Relaxed structures from a DFT study of an ordered monolayer of the carboxylic acid C3H6O2 (R-COOH → RCOO* + ½ H2, R = ethyl) on bare Ir(111)

They can include metastable forms, forms that only their symmetry keeps from distorting, and reference structures, such as a clean host or a free molecule. Many lattices were held, and may come from another functional. Learned potentials proposed many of the starting structures, and made any amorphous part.

A slab (3 C, 5 H, 12 Ir and 2 O atoms), relaxed in rev-vdW-DF2 with the first 6 atoms held:
22
Lattice="-4.0664 -2.3477 0 0 -4.6954 0 0 0 30" pbc="T T F"
Ir -2.711 -3.13 1
Ir 0 -3.13 1
Ir -1.355 -0.783 1
Ir -1.355 -3.913 3.213
Ir -2.711 -1.565 3.213
Ir 0 -1.565 3.213
Ir -4.061 -2.345 5.419
Ir -1.365 -2.347 5.449
Ir -2.694 -4.695 5.45
Ir -4.064 -5.487 7.573
Ir -2.711 -3.141 7.666
Ir -1.344 -0.794 7.668
O -2.915 -3.1 9.768
O -1.133 -0.75 9.766
C -4.057 -3.021 10.335
H -3.166 -5.446 11.478
H -0.884 -3.096 11.488
C -4.06 -2.703 11.81
C -4.056 -5.874 11.966
H -3.167 -3.144 12.277
H -0.891 -0.792 12.272
H -4.049 -5.595 13.032

A slab (3 C, 5 H, 12 Ir and 2 O atoms), relaxed in rev-vdW-DF2 with the first 6 atoms held:
22
Lattice="-4.0664 -2.3477 0 0 -4.6954 0 0 0 30" pbc="T T F"
Ir -2.711 -3.13 1
Ir 0 -3.13 1
Ir -1.355 -0.783 1
Ir -1.355 -3.913 3.213
Ir -2.711 -1.565 3.213
Ir 0 -1.565 3.213
Ir -2.711 -4.707 5.449
Ir -4.063 -2.351 5.418
Ir -1.346 -2.344 5.449
Ir -2.713 -3.128 7.573
Ir -1.354 -5.471 7.664
Ir -0.005 -3.136 7.669
O -1.25 -5.295 9.761
O -0.119 -3.312 9.773
C -0.692 -4.304 10.339
C -0.696 -4.308 11.854
H -2.827 -4.598 12.107
H -1.884 -1.397 12.143
H -0.649 -3.263 12.191
H -3.817 -2.433 12.174
C -1.884 -5.04 12.457
H -1.855 -4.995 13.556

A slab (6 C, 10 H, 28 Ir and 4 O atoms), relaxed in rev-vdW-DF2 with the first 14 atoms held:
48
Lattice="-9.4882 -2.3477 0 0 -4.6954 0 0 0 30" pbc="T T F"
Ir -6.777 -5.478 1
Ir -4.066 -5.478 1
Ir -8.133 -3.13 1
Ir -5.422 -3.13 1
Ir -2.711 -3.13 1
Ir 0 -3.13 1
Ir -1.355 -0.783 1
Ir -8.133 -6.261 3.213
Ir -6.777 -3.913 3.213
Ir -4.066 -3.913 3.213
Ir -1.355 -3.913 3.213
Ir -5.422 -1.565 3.213
Ir -2.711 -1.565 3.213
Ir 0 -1.565 3.213
Ir -5.424 -4.691 5.387
Ir -6.794 -2.347 5.416
Ir -4.052 -2.348 5.415
Ir -8.147 -4.684 5.453
Ir -2.698 -4.686 5.45
Ir -1.346 -2.353 5.473
Ir -0.01 -0.004 5.472
Ir -6.73 -5.465 7.584
Ir -4.115 -5.464 7.579
Ir -5.423 -3.134 7.595
Ir -9.456 -5.49 7.66
Ir -8.1 -3.118 7.66
Ir -2.745 -3.12 7.658
Ir -1.392 -0.796 7.661
O -9.276 -5.639 9.748
O -8.102 -2.901 9.754
O -2.775 -2.883 9.751
O -1.613 -0.918 9.758
C -8.621 -6.574 10.32
C -2.332 -1.821 10.309
H -4.168 -4.646 11.037
H -4.922 -1.566 11.076
C -4.223 -5.591 11.601
C -2.832 -1.551 11.708
C -8.352 -6.425 11.801
H -7.373 -5.912 11.868
H -0.035 -2.281 12.119
H -8.204 -2.735 12.222
H -2.126 -0.887 12.228
H -2.9 -2.503 12.256
H -0.906 -3.785 12.482
C -9.416 -5.634 12.551
H -4.622 -5.383 12.606
H -9.153 -5.537 13.615

A slab (6 C, 10 H, 28 Ir and 4 O atoms), relaxed in rev-vdW-DF2 with the first 14 atoms held:
48
Lattice="-5.4218 -4.6954 0 1.3555 -7.0432 0 0 0 30" pbc="T T F"
Ir -4.066 -10.174 1
Ir -2.711 -7.826 1
Ir 0 -7.826 1
Ir -4.066 -5.478 1
Ir -1.355 -5.478 1
Ir -2.711 -3.13 1
Ir 0 -3.13 1
Ir -4.066 -8.608 3.213
Ir -1.355 -8.608 3.213
Ir -2.711 -6.261 3.213
Ir 0 -6.261 3.213
Ir -4.066 -3.913 3.213
Ir -1.355 -3.913 3.213
Ir 0 -1.565 3.213
Ir -1.357 -7.062 5.449
Ir -4.063 -7.049 5.428
Ir -2.705 -4.694 5.393
Ir 0.01 -4.694 5.447
Ir -0.004 -0.003 5.421
Ir -2.719 -9.391 5.457
Ir -1.34 -2.346 5.46
Ir -4.032 -5.462 7.574
Ir -1.388 -5.463 7.594
Ir -2.704 -3.159 7.605
Ir -4.069 -10.207 7.657
Ir -2.717 -7.825 7.66
Ir -0.007 -7.828 7.656
Ir 0 -3.132 7.677
O -2.9 -7.784 9.749
O 0.09 -7.691 9.749
O -4.118 -10.457 9.761
O 0.239 -3.101 9.778
C -4.033 -7.802 10.336
C 0.746 -6.764 10.327
H -3.732 -5.024 11.646
C 0.928 -6.88 11.824
C -4.014 -7.837 11.85
H -2.684 -10.366 11.989
H -4.415 -8.823 12.136
H -1.908 -8.332 12.076
H -0.814 -0.819 12.13
H -4.753 -7.106 12.212
H -2.255 -6.605 12.212
C -4.38 -4.341 12.216
H 0.29 -6.121 12.311
C -2.636 -7.606 12.462
H -4.234 -4.534 13.289
H -2.683 -7.695 13.559

A slab (6 C, 10 H, 28 Ir and 4 O atoms), relaxed in rev-vdW-DF2 with the first 14 atoms held:
48
Lattice="-9.4882 -2.3477 0 0 -4.6954 0 0 0 30" pbc="T T F"
Ir -6.777 -5.478 1
Ir -4.066 -5.478 1
Ir -8.133 -3.13 1
Ir -5.422 -3.13 1
Ir -2.711 -3.13 1
Ir 0 -3.13 1
Ir -1.355 -0.783 1
Ir -8.133 -6.261 3.213
Ir -6.777 -3.913 3.213
Ir -4.066 -3.913 3.213
Ir -1.355 -3.913 3.213
Ir -5.422 -1.565 3.213
Ir -2.711 -1.565 3.213
Ir 0 -1.565 3.213
Ir -8.122 -4.698 5.416
Ir -2.719 -4.692 5.421
Ir -1.362 -2.339 5.416
Ir -0.014 -0.006 5.42
Ir -5.413 -4.702 5.477
Ir -6.771 -2.342 5.452
Ir -4.083 -2.347 5.452
Ir -8.173 -3.12 7.576
Ir -2.69 -3.135 7.573
Ir -0.004 -3.136 7.592
Ir -6.803 -5.47 7.665
Ir -4.033 -5.49 7.665
Ir -5.434 -3.141 7.668
Ir -1.343 -0.79 7.665
O -3.797 -5.556 9.775
O -6.834 -5.212 9.757
O -5.649 -3.258 9.759
O -1.516 -0.831 9.766
C -6.367 -4.16 10.315
C -2.655 -0.907 10.342
H -8.18 -2.299 11.085
H -8.945 -3.901 11.184
C -6.827 -3.893 11.728
C -8.216 -3.234 11.667
C -2.606 -1.122 11.841
H -2.275 -2.169 11.982
H -4.728 -1.462 12.116
H -6.103 -3.23 12.223
H -1.788 -0.497 12.236
H -6.876 -4.845 12.278
H -4.206 -4.5 12.48
C -3.921 -5.559 12.561
H -8.568 -3.003 12.685
H -3.836 -1.113 13.629

A slab (3 C, 5 H, 16 Ir and 2 O atoms), relaxed in rev-vdW-DF2 with the first 8 atoms held:
26
Lattice="-5.4218 0 0 0 -4.6954 0 0 0 30" pbc="T T F"
Ir -2.711 -3.13 1
Ir 0 -3.13 1
Ir -4.066 -0.783 1
Ir -1.355 -0.783 1
Ir -4.066 -3.913 3.213
Ir -1.355 -3.913 3.213
Ir -2.711 -1.565 3.213
Ir 0 -1.565 3.213
Ir -2.712 -4.693 5.432
Ir -1.366 -2.355 5.428
Ir -5.411 -0.003 5.42
Ir -4.059 -2.338 5.456
Ir -0.027 -3.125 7.589
Ir -1.332 -0.792 7.583
Ir -2.708 -3.136 7.664
Ir -4.072 -0.769 7.66
O -2.753 -3.359 9.769
O -3.953 -0.608 9.76
C -3.277 -4.381 10.332
H -1.565 -1.488 11.4
H -0.822 -4.569 11.508
C -2.985 -4.57 11.801
C -1.597 -0.527 11.939
H -3.765 -0.518 12.235
H -3.004 -3.59 12.302
H -1.359 -0.704 12.998

A slab (3 C, 5 H, 16 Ir and 2 O atoms), relaxed in rev-vdW-DF2 with the first 8 atoms held:
26
Lattice="2.7109 4.6954 0 -2.7109 4.6954 0 0 0 30" pbc="T T F"
Ir 0 1.565 1
Ir -1.355 3.913 1
Ir 1.355 3.913 1
Ir 0 6.261 1
Ir 0 3.13 3.213
Ir -1.355 5.478 3.213
Ir 1.356 5.478 3.213
Ir 0 7.826 3.213
Ir 0 0 5.434
Ir -1.355 2.355 5.426
Ir 1.354 2.357 5.427
Ir -0.001 4.685 5.454
Ir 0 1.575 7.595
Ir -0.001 6.243 7.593
Ir -1.364 3.901 7.67
Ir 1.364 3.905 7.678
O -1.567 3.889 9.767
O 1.57 3.918 9.78
C 0.007 8.6 10.347
C 0.004 8.6 11.862
H -0.803 2.891 12.159
H -0.689 4.655 12.189
H 2.195 4.826 12.178
H -0.648 7.768 12.18
C -1.319 3.805 12.489
H -1.397 3.791 13.586

A slab (3 C, 5 H, 16 Ir and 2 O atoms), relaxed in rev-vdW-DF2 with the first 8 atoms held:
26
Lattice="-5.4218 0 0 0 -4.6954 0 0 0 30" pbc="T T F"
Ir -2.711 -3.13 1
Ir 0 -3.13 1
Ir -4.066 -0.783 1
Ir -1.355 -0.783 1
Ir -4.066 -3.913 3.213
Ir -1.355 -3.913 3.213
Ir -2.711 -1.565 3.213
Ir 0 -1.565 3.213
Ir -0.002 -4.694 5.434
Ir -4.079 -2.354 5.428
Ir -2.702 -0.003 5.421
Ir -1.35 -2.338 5.455
Ir -2.738 -3.124 7.588
Ir -4.042 -0.791 7.585
Ir -5.42 -3.134 7.662
Ir -1.361 -0.769 7.662
O -0.044 -3.348 9.761
O -1.224 -0.609 9.766
C -0.566 -4.366 10.332
H -3.866 -0.898 11.538
H -3.663 -3.833 11.702
C -0.315 -4.498 11.817
C -4.233 -0.005 12.07
H -0.903 -0.652 12.194
H -0.666 -3.579 12.315
H -4.036 -0.129 13.145
